Simulation summary

- B2AsSb (P-4m2), -0.75% uniaxial strain along [001]: r2SCAN cell parameter a 3.555 Å, lattice constant c 5.006 Å, mass density 5.731 g/cm^3, average nearest-neighbor distance 2.146 Å, shortest center-to-vertex distance in the B coordination polyhedron 2.117 Å, maximum first-shell B–neighbour separation r$_{max}$ 2.234 Å
- monoclinic B$_2$BrI$_5$ (Pm, no. 6): HSE06+D3 calculated E$_g$^dir 4.021 eV
- monoclinic Sr$_3$CaO$_8$ (P2, no. 3): HSE06 mass density 4.110 g/cm^3, average nearest-neighbor distance 1.811 Å, cell parameter a 7.054 Å, b 3.810 Å, lattice constant c 7.318 Å, lattice parameter β (conventional cell) 117.7 °
- tetragonal TaO (P4/nmm, no. 129): optPBE-vdW density of electronic states g(E) within roughly 0.2 eV on either side of the Fermi level 0.659 states/eV per atom, ⟨v$_F$⟩ 3.727 10⁵ m/s
- trigonal CaInO$_6$I (P312, no. 149): PBEsol (remark: without LO-TO splitting) highest optical phonon frequency at Γ 678 1/cm
- hexagonal KZnP (P6$_3$/mmc, no. 194): MACE-MPA-0 (machine-learned potential) E$_{form}$ -0.45 eV atom⁻¹
- monoclinic Al$_4$PAs$_3$ (Pm, no. 6): optPBE-vdW mean atomic volume 23.0 Å³/atom
- rhombohedral Cs$_3$InCl$_6$ (R-3, no. 148): PBEsol CBM effective mass 0.62 m_0
- rhombohedral Y$_2$Ir$_3$Cu (R-3m, no. 166): HSE06 density of electronic states g(E) within roughly 0.2 eV on either side of the Fermi level 0.598 states/eV per atom
- tetragonal Nb$_2$SiSb$_3$ (P-4m2, no. 115): r2SCAN-L E$_{form}$ -0.18 eV atom⁻¹
- hexagonal InGaAlP$_3$ (P6$_3$mc, no. 186): r2SCAN static ε$_r$ 11.0
- tetragonal In$_3$BN$_2$P$_2$ (P-4m2, no. 115), (001) in-plane biaxial strain of -0.75%: r2SCAN+SOC mean atomic volume 16.6 Å³/atom
- tetragonal YSi$_2$TaO$_8$ (I-4m2, no. 119): HSE06 calculated band gap 5.04 eV
- tetragonal AgGaGeO$_4$ (I-4, no. 82): r2SCAN (remark: doubtful) average κ$_L$ at 300 K 2.417 W/(m K), lattice thermal conductivity parallel to c (300 K) 2.224 W/(m K), average lattice thermal conductivity of the isotopically pure crystal at 300 K 2.423 W/(m K)
- tetragonal BaMgZrSe$_4$ (P4/nbm, no. 125), (001) in-plane biaxial strain of +0.8%: PET-OMat-S (machine-learned potential) mean atomic volume 33.6 Å³/atom
- Pd3PtAg2Ga2 (I4mm): SevenNet-l3i5 (machine-learned potential) mean atomic volume 15.9 Å³/atom